DFT results

Q: What does LAK on r2SCAN geometries give for an O atom (bonded to 2 In and 1 Ga; 2.73 Å from the defect) at interstitial H (charge -1; as H on metal; nearest metals Zn at 1.7 Å, In at 1.8 Å, Zn at 2.6 Å, Zn at 3.1 Å and Ga at 3.2 Å) in amorphous oxide with a metal composition of In:Ga:Zn = 5:1:3 (remark: such values missed their lab check; a learned potential made the glass; usually not the lowest form at this charge)?
A: The C_Q (e²qQ/h) of ¹⁷O is 4.19 MHz.